The Be–Sn complex ($\mathrm{Be_{C}}$–$\mathrm{Sn_{C}}$) in cubic C (Fd$\bar{3}$m) (charge -1, spin 1/2, about C3v symmetry, nucleus: C with 4 C at 1.52 to 1.54 Å, 3.51 Å from the atom with the most spin, mean of 3 alike) was studied in HSE06 hybrid DFT, where its isotropic ¹³C hyperfine coupling a equals 34.6 MHz, its axial ¹³C hyperfine coupling b (A∥ = a + 2b) equals 2.57 MHz, its net spin on the atom (in its Voronoi cell) equals 0.024 electrons, its net s spin on the atom (in its PAW sphere) equals 0.005 electrons and its net p spin on the atom (in its PAW sphere) equals 0.012 electrons.
Within PBEsol on HSE06 geometries, a Ta interstitial defect ($\mathrm{Ta_{i}}$) in 4H-SiC (4H polytype, charge +2, spin 1/2, about Cs symmetry, nucleus: C with 4 Si at 1.86 to 2.06 Å and 1 Ta at 2.19 Å, 2.19 Å from the atom with the most spin, mean of 2 alike) is found to have an isotropic ¹³C hyperfine coupling a of -0.14 MHz, an axial ¹³C hyperfine coupling b (A∥ = a + 2b) of 4.83 MHz and a net spin on the atom (in its Voronoi cell) of 0.056 electrons.